First-principles data

Compound, Space group, Case, Functional, Work function [eV], experimental value
TaN, P-62m, "(10-10) surface, 10.6 Å film", r2SCAN meta-GGA, 3.66, "TaN (phase not stated): work function = 4.3 eV (film, approximate, gate metal)"
yttrium antimonide, -, "(001)-oriented film, about 9 Å thick, with Sc for the outermost Y", DFT (PBE), 4.27, -
niobium disulphide, -, two-dimensional (2D) nanosheet, DFT (PBEsol), 5.41, -
(110)-oriented V5S4 surface, "I4/m, no. 87", 6.3 Å film, r2SCAN meta-GGA, 3.57, -
CaGa2, -, "(10-10)-oriented film, about 8 Å thick, with In for the outermost Ga", PBEsol+D3(BJ), 4.35, -
(11-20)-oriented dimolybdenum carbide surface, "P-3m1, no. 164", 4.6 Å film, DFT (PBE), 3.97, Mo2C (phase not stated): work function = 4.74 eV
(11-20)-oriented ThPd2H2 surface, "P6/mmm, no. 191", 9.2 Å film, r²SCAN+SOC, 3.86, -
(001)-oriented TiMo2 surface, "Fmmm, no. 69", 19.7 Å film, DFT (PBEsol), 4.87, -